With optB88-vdW, we obtain for a (101)-oriented film of platinum sulfide (PtS) (thickness: approx. 9 Å) a valence band maximum below the vacuum level of 5.65 eV.
With rSCAN, we obtain for the (100) surface plane of PbFCl-type PrOCl (t_film = 4.0 Å) a valence band maximum below the vacuum level of 5.32 eV.
With GGA-PBE, we obtain for the (010) surface plane of ordered Na0.5Li0.5O4Cl in Amm2, #38 (t_film = 10.2 Å) a valence band maximum below the vacuum level of 7.64 eV.
With HSE, we obtain for a two-dimensional structure of ordered Hf0.5Zr0.5Se3 (remark: doubtful) a valence band maximum below the vacuum level of 5.65 eV.